Computed values

- PdPTe [#60]: r2SCAN+rVV10 in-plane effective electron mass m*_e,∥ 0.56 m_e, n-type DOS effective mass 1.1 m_e, electron effective density of states (Nc) at 300 K 2.9e+19 cm⁻³, energy offset of the second conduction band from the first 0.00 eV, m_h* 0.79 m_e, in-plane hole effective mass m*_h,∥ 4.1 m_e
- MnSb2Se4 [#12]: r2SCAN+rVV10 in-plane effective electron mass m*_e,∥ 0.30 m_e, n-type DOS effective mass 0.69 m_e, electron effective density of states (Nc) at 300 K 1.4e+19 cm⁻³, E(next same-spin CB) − E(lowest CB) 0.00 eV, m_h* 0.98 m_e, in-plane hole effective mass m*_h,∥ 0.70 m_e
- BiGaSe3 [Ama2]: r2SCAN+rVV10 in-plane effective electron mass m*_e,∥ 0.28 m_e, n-type DOS effective mass 0.26 m_e, electron effective density of states (Nc) at 300 K 3.4e+18 cm⁻³, energy offset of the second conduction band from the first 0.33 eV, m_h* 1.2 m_e, in-plane hole effective mass m*_h,∥ 1.0 m_e
- PbH3SBr3 [#8]: r2SCAN+rVV10 in-plane effective electron mass m*_e,∥ 0.58 m_e, n-type DOS effective mass 1.2 m_e, electron effective density of states (Nc) at 300 K 3.4e+19 cm⁻³, energy offset of the second conduction band from the first 0.09 eV, m_h* 0.89 m_e, in-plane hole effective mass m*_h,∥ 0.77 m_e
- C4H14N2O10Te2V2 [P21/c]: r2SCAN+U+rVV10 in-plane effective electron mass m*_e,∥ 9.4 m_e, n-type DOS effective mass 15 m_e, electron effective density of states (Nc) at 300 K 1.5e+21 cm⁻³, energy offset of the second conduction band from the first 0.00 eV, m_h* 4.5 m_e, in-plane hole effective mass m*_h,∥ 3.0 m_e
- LuO(NO3) [#39]: r2SCAN+rVV10 in-plane effective electron mass m*_e,∥ 2.8 m_e, n-type DOS effective mass 2.6 m_e, electron effective density of states (Nc) at 300 K 1.1e+20 cm⁻³, energy offset of the second conduction band from the first 0.31 eV, m_h* 2.1 m_e, in-plane hole effective mass m*_h,∥ 1.5 m_e
- AgHI2 [#49]: r2SCAN+rVV10 in-plane effective electron mass m*_e,∥ 0.31 m_e, n-type DOS effective mass 0.29 m_e, electron effective density of states (Nc) at 300 K 3.9e+18 cm⁻³, energy offset of the second conduction band from the first 0.30 eV, m_h* 1.0 m_e, in-plane hole effective mass m*_h,∥ 0.97 m_e
- ScPaSe4 [C2/m]: r2SCAN+rVV10 in-plane effective electron mass m*_e,∥ 3.6 m_e, n-type DOS effective mass 8.0 m_e, electron effective density of states (Nc) at 300 K 5.6e+20 cm⁻³, energy offset of the second conduction band from the first 0.05 eV, m_h* 0.75 m_e, in-plane hole effective mass m*_h,∥ 0.69 m_e
- CrSn2F6 [#2]: r2SCAN+U+rVV10 in-plane effective electron mass m*_e,∥ 0.81 m_e, n-type DOS effective mass 1.2 m_e, electron effective density of states (Nc) at 300 K 3.2e+19 cm⁻³, E(next same-spin CB) − E(lowest CB) 0.34 eV, m_h* 27 m_e, in-plane hole effective mass m*_h,∥ 20 m_e
- MnPdO4 [#12]: r2SCAN+U+rVV10 in-plane effective electron mass m*_e,∥ 0.87 m_e, n-type DOS effective mass 2.8 m_e, electron effective density of states (Nc) at 300 K 1.2e+20 cm⁻³, E(next same-spin CB) − E(lowest CB) 0.25 eV, m_h* 2.6 m_e, in-plane hole effective mass m*_h,∥ 2.9 m_e
- SbOF [#14]: r2SCAN+rVV10 in-plane effective electron mass m*_e,∥ 0.91 m_e, n-type DOS effective mass 2.9 m_e, electron effective density of states (Nc) at 300 K 1.2e+20 cm⁻³, energy offset of the second conduction band from the first 0.02 eV, m_h* 2.0 m_e, in-plane hole effective mass m*_h,∥ 1.6 m_e
- Na2S·5H2O [#63]: r2SCAN+rVV10 in-plane effective electron mass m*_e,∥ 0.41 m_e, n-type DOS effective mass 0.43 m_e, electron effective density of states (Nc) at 300 K 7e+18 cm⁻³, energy offset of the second conduction band from the first 1.60 eV, m_h* 5.5 m_e, in-plane hole effective mass m*_h,∥ 3.9 m_e